Simulation summary

| Compound | Symmetry | System | Functional | Remark | Defect formation enthalpy ΔHf [eV] |
|---|---|---|---|---|---|
| trigonal SnTiSe₄ | P3m1 | neutral missing Se atom (VSe) (site 3 of 4), 24-atom cell, from the pure elements | PBEsol | doubtful: it includes the strain energy of another functional's geometry | 1.22 |
| orthorhombic Mo₂WSi₆ | C222 | neutral missing W atom (VW), 36-atom cell, from the pure elements | PBEsol | - | 2.68 |
| ZrVAl6 | P4/mmm | neutral Al-on-V antisite, 32-atom cell, from the pure elements | PBE+rVV10L | doubtful: it includes the strain energy of another functional's geometry | 0.77 |
| trigonal Sn₂S₂SeTe | P3m1 | neutral Sn-on-Te antisite defect (SnTe), under -0.75% of biaxial strain in the (0001) plane (on the ordered crystal's own axes), 24-atom cell, from the pure elements | MACE-MPA-0 (machine-learned potential) | doubtful: it includes the strain energy of another functional's geometry | 0.25 |
| orthorhombic ZnMg₃F₈ | Immm | neutral missing F atom (VF) (site 2 of 3), 36-atom cell, from the pure elements | SevenNet-l3i5+D3(BJ) (machine-learned potential) | - | 6.24 |
| monoclinic AlGa₄Sb₅ | Cm | neutral Al-on-Ga antisite defect (AlGa) (site 4 of 4), 30-atom cell, from the pure elements | MACE-MPA-0 (machine-learned potential) | - | -0.03 |
| triclinic NiCoSi₄ | P-1 | neutral Ni-on-Si antisite defect (NiSi) (next to 1 Co and 3 Ni), 36-atom cell, from the pure elements | SevenNet-l3i5 (machine-learned potential) | - | -0.04 |
| BAs | - | neutral missing As atom (VAs) in a sheet, 32-atom cell, B-rich | PET-OMat-S (machine-learned potential) | - | 6.24 |
| trigonal In₃NAsSb | P3m1 | neutral N self-interstitial (Nᵢ), 24-atom cell, from the pure elements | r2SCAN | doubtful: it includes the strain energy of another functional's geometry | 0.77 |
| CrMnO4 | Cmmm | neutral Mn-on-Cr antisite, 24-atom cell, from the pure elements | PBE | - | 0.54 |
| NaH6TeO6F | R3 | neutral H interstitial, 30-atom cell, from the pure elements | PBE | doubtful | 0.15 |
| rhombohedral GeSi₃ | R-3 | neutral missing Si atom (VSi), 32-atom cell, Ge-rich | PET-OMat-S (machine-learned potential) | - | 1.83 |
| trigonal AlNbTiC | P-3m1 | neutral missing Ti atom (VTi), 32-atom cell, from the pure elements | PET-MAD-S 1.6 (machine-learned potential) | - | 5.12 |
| rhombohedral AlGa₂InP₄ | R3m | neutral missing P atom (VP) (next to 3 Al and 1 Ga), 32-atom cell, from the pure elements | PET-OMat-S (machine-learned potential) | - | 3.67 |
| zinc blende BiGa | - | neutral missing Bi atom (VBi), 32-atom cell, Ga-rich | AM05 | doubtful: it includes the strain energy of another functional's geometry | 2.11 |
| wurtzite CdSe | P6₃mc | neutral H in an interstitial position (Hᵢ), 36-atom cell, Se-rich | LDA | doubtful: it includes the strain energy of another functional's geometry | 1.41 |
| C15 Al₂Y | - | neutral Y-on-Al antisite defect (YAl), 24-atom cell, Al-rich | BLYP | doubtful: it includes the strain energy of another functional's geometry | 3.77 |
| Ti3MoN2 | Imm2 | neutral B interstitial, under -3% of biaxial strain in the (001) plane ({001} on the underlying tetragonal axes), 30-atom cell, from the pure elements | PET-MAD-S 1.6 (machine-learned potential) | - | -0.44 |
| CuAlTe2 | P-3m1 | neutral Cu-on-Te antisite, 36-atom cell, from the pure elements | PBEsol | - | 0.72 |
| LiC6 | P6/mmm | neutral Li vacancy, 42-atom cell, Li-rich | r2SCAN+D4 | doubtful: it includes the strain energy of another functional's geometry | 0.34 |
| trigonal GaIn₂P₂Sb | P3m1 | neutral missing P atom (VP) (next to 1 Ga and 3 In), 24-atom cell, from the pure elements | PBEsol | - | 2.02 |
| tetragonal CuSnPF | P4/mmm | neutral missing Cu atom (VCu), 32-atom cell, from the pure elements | PBEsol | doubtful: it includes the strain energy of another functional's geometry | -0.19 |
| 2H-WSe2 | P63/mmc | neutral O interstitial, 24-atom cell, W-rich | LDA | doubtful: it includes the strain energy of another functional's geometry | -0.87 |
| rutile (TiO₂) | - | neutral missing Ti atom (VTi), 24-atom cell, O-rich | SevenNet-0 (machine-learned potential) | - | 4.81 |